Calculated properties

| Formula | Symmetry | Method | net magnetization [μB/atom] |
|---|---|---|---|
| FeNbO4 | Pnc2 | r2SCAN+U | 0.0 |